Calculated properties

[HSE06 at r2SCAN's lattice] diamond cubic Si, substitutional B dopant paired with a substitutional As dopant, charge 0, C3v symmetry: mean distance from B to 3 Si neighbours (for the defect's B, 64-site cell, one k-point) = 2.099 Å